Computed values

PET-OMAD-S (machine-learned potential) gives CaCu6Ge2 (#123) a bulk modulus K of 98 GPa. GGA-PBEsol predicts that GeSnTe2 (P4/mmm) (+3% shear strain between [001] and [110]) has a reflectance (589 nm) of 74.84 %, a RI at 589 nm of 3.275, an imaginary refractive index (589 nm) of 5.813, a RI at 193 nm of 1.500 and an imaginary refractive index (193 nm) of 2.158. HSE06 hybrid DFT gives SrMg5 (#191) a bulk modulus K of 30 GPa. SevenNet-0 (machine-learned potential) predicts that Lu3IrO (#167) has an atomic volume of 18.5 Å³ per atom. HSE06 hybrid DFT predicts that TiCo6Si5 (#65) (at a pressure of 3 GPa) has a computed bandgap of 0.00 eV. WC gives K2Na3Br5 (#12) (remark: doubtful) a harmonic average of the effective mass of holes over crystal directions of 1.278 m_e. GGA-PBEsol gives CaCo3V4O12 (#204) (remark: doubtful) a heat of formation of -2.03 eV/atom. PBEsol+D3(BJ) gives LiNbO3-type zinc metastannate (#161) (remark: doubtful) a harmonic average of the effective mass of holes over crystal directions of 2.633 m_e. r2SCAN meta-GGA gives Al8Sb7As (#42) (remark: doubtful) a conduction-band effective mass of 0.29 m_e. rev-vdW-DF2 predicts that SnZnO2 (P21/m) (at 15 GPa) has an atomic volume of 12.7 Å³ per atom. r2SCAN meta-GGA predicts that AuBiF6 (#225) has a density ρ of 5.317 g/cm³ and a lattice parameter a of 8.660 Å. rVV10 gives Mn3Al2Sn (Cmmm) a heat of formation of -0.05 eV/atom.